Computed values

| Formula | Method | Result |
|---|---|---|
| the reaction TiNCl* → TiN* + Cl* on N/Ti-terminated TiN(100) | rev-vdW-DF2 | d(Ti–Cl) at the transition state for the bond being cleaved 3.76 Å; imaginary frequency of the transition state (magnitude, rigid slab) 59 cm^-1; q_Bader(ads) at the TS -0.74 e; zero-point energy correction to the forward activation energy -0.01 eV |
| the reaction TiCpCl3* + Al* → TiCpCl2* + AlCl* on Al-terminated γ-TiAl(110) | rev-vdW-DF2 | d(Ti–Cl) at the transition state for the bond being cleaved 2.45 Å; Cl–Al distance in the transition state, forming bond 2.62 Å; imaginary frequency of the transition state (magnitude, rigid slab) 42 cm^-1; q_Bader(ads) at the TS -0.96 e; zero-point energy correction to the forward activation energy -0.01 eV |